{"formula": "(0001) face of alpha-quartz SiO2 bearing 9.7 geminal silanols per square nanometer", "case": "etch step (*O)SiF3 + Cl2(g) → *OCl + SiClF3(g) (Cl2 breaking the last Si-O back bond; once the site has reacted with 1 HF), 1.44 nm² supercell", "xc": "r2SCAN+rVV10", "d(O–Cl) of the new bond in the product [angstrom]": 1.68}